DFT results

[DFT-r2SCAN] CoNiSi4 in P4/mmm, (100) surface, ending in half a plane of NiSi2 over CoSi2: E_vac − E_F = 4.98 eV
[DD-RSH-CAM] Mo4Nd2TlLiO16 in C2/c, Pb_Tl center (remark: further charges may be stable; 4f levels left out): (0/+) defect level above the top of the valence band = 3.31 eV, (0/+) defect level below the bottom of the conduction band = 1.44 eV
[r2SCAN+rVV10 with HSE06 band edges] CdCsBr3 in P6_3/mmc, Pr_Cd center (remark: 4f levels left out): (0/+) defect level above the top of the valence band = 3.26 eV, (0/+) defect level below the bottom of the conduction band = 0.86 eV, (-/0) defect level above the top of the valence band = 3.26 eV, (-/0) defect level below the bottom of the conduction band = 0.86 eV
[DFT-HSE06] CuGaSiSe4 in I-4, (110) surface, ending in CuGaSe2 over SiSe2, from the bulk band edges: EA = 4.06 eV
[DFT-r2SCAN] hcp Ru, diffusion of Ru-site Mg via Ru vacancies: E_mig for 3D diffusion = 2.31 eV, energy of the highest-lying transition state in which the impurity atom moves = 0.73 eV, diffusional activation energy = 4.88 eV, formation energy of a vacancy = 2.89 eV, vacancy–solute binding energy (positive values indicate attraction) = 0.32 eV
[r2SCAN with HSE06 band edges] ZnNaP in P4/nmm, C_P center: number of unpaired spins in charge state 0 = 1, number of unpaired spins in charge state -1 = 0.00
[r2SCAN+rVV10] Ge0.933Cr0.067Te in R3m, random-alloy phase: average magnitude of the local Cr spin moment (atomic spheres) = 3.75 μ_B
[r2SCAN+rVV10] Ba4Fe3Se10 in P21/c, (001) surface, ending in Se over Ba: magnetization integrated within the sphere around each topmost Fe atom = 3.53 μ_B
[DFT-HSE06] CaFe3O13P3 in P2_1/m, (001) face, outermost layer O, subsurface O and P, from the bulk band edges: EA = 5.86 eV
[DFT-r2SCAN] GaHo3S6 in Cmc2_1, (110) face, outermost layer S, subsurface Ho, S and S (remark: 4f levels left out): calculated energy gap at the surface = 1.62 eV
[DFT-HSE06] beta-Si3N4, (B_Si + Ge_Si) complex (remark: some electrons of B_Si–Ge_Si(-3) may be the host's own): complex binding energy for (B_Si-Ge_Si)³⁻ formed from B_Si⁻ + Ge_Si²⁻ (energy cost of separating the pair) = -0.75 eV
[r2SCAN with HSE06 band edges] Bi4AgF13 in I-4, Bi_i center, in the growth limit that most favours this defect (remark: further charges may be stable): defect formation energy at mid-gap = 4.49 eV
[DFT-r2SCAN] SrV6O11 in P63/mmc, (10-10) surface, ending in Sr (out of SrVO4) over O: E_vac − E_F = 3.49 eV
[DFT-r2SCAN] AuLi2Ge in F-43m, (111) face, outermost layer Li, subsurface Ge and, on the other side, outermost layer Li, subsurface Au: mean surface energy γ = 0.59 J/m², isotropic part of the mean tensile surface stress = 0.3 N/m
[DFT-r2SCAN] In2Si0.5Ge1.5O7 in C2/m, random-alloy phase: heat of mixing = 2.1 meV/atom, Ω (regular solution model) = 0.063 eV per shared site, ρ = 5.52 g/cm^3, relative volume deviation from Vegard's law = -0.2 %
[DFT-r2SCAN] SnGa2Co2 in P-3m1, (10-10) face, outermost layer half a layer of Sn, subsurface CoGa: specific surface energy = 1.15 J/m²
[r2SCAN with HSE06 band edges] MgZn2S3 in Imm2, N on S's site, site 2b at 0 0.5 0.23: zero-phonon energy for electron capture at a centre of charge 0 = 2.78 eV, lattice relaxation energy for electron capture by the 0 charge state = 0.52 eV, avg. phonon energy (e⁻ capture at q = 0) = 41 meV, lower bound on the electron–phonon coupling strength (Huang–Rhys S) for electron capture at defect charge 0 = 12.7, classical NMP barrier (e⁻ capture, initial charge state 0) = 2.42 eV, photoluminescence peak energy for radiative recombination of a conduction-band electron with the defect in charge state 0 = 2.26 eV
[DFT-HSE06] MgCsH3 in R-3m, (10-11) face, outermost layer CsH, subsurface Cs, from the bulk band edges: ionization potential (IP) = 3.84 eV
[r2SCAN with HSE06 band edges] cubic Dy2O3, Si_O center: full width at half maximum of the emission band at 300 K for hole capture at charge +3 = 0.60 eV
[DFT-HSE06] C5H7AgO2 in P2_1/c: calculated band gap of the monolayer = 3.94 eV
[DFT-HSE06] GaAl2Sb3 in Cc, O on Sb's site, site 4a at 0.12 0.25 0.88: (-/+) defect level above the top of the valence band = 0.67 eV, (-/+) defect level below the bottom of the conduction band = 0.92 eV, (3-/-) defect level above the top of the valence band = 1.34 eV, (3-/-) defect level below the bottom of the conduction band = 0.24 eV
[DFT-r2SCAN] Sc2SbSe in Pnma, (001) face, outermost layer Sc, subsurface Sb: outward relaxation of surface Sc atoms relative to the slab center = -0.47 Å
[r2SCAN+rVV10] GeTe2 in I-42d, (001) face, outermost layer Ge, subsurface 2 Te, from the bulk band edges: EA = 4.87 eV
[DFT-r2SCAN] CaPdIn4 in Cmcm, (100) surface, ending in CaPdIn4 over CaPdIn4: specific surface energy = 0.83 J/m²